Computed values

compound; case; theory; remark; segregation energy from the film's middle (negative if favorable) [eV per Be]
free-standing ZrO2 slab (parent phase: polar orthorhombic Pca21, orientation: (100), cation layers: 6); polar axis c, 1×2 cell, bare, doped with 1 Be for Zr and 1 O vacancy per 51 Å² cell, dopants in the second cation layer; one-shot HSE06 on r2SCAN+rVV10 orbitals and geometries; "the same calculation in r2SCAN+rVV10 missed its lab check; the doped film is only metastable with the dopants in the middle; includes a rearrangement of a face with the dopants in the middle"; -0.778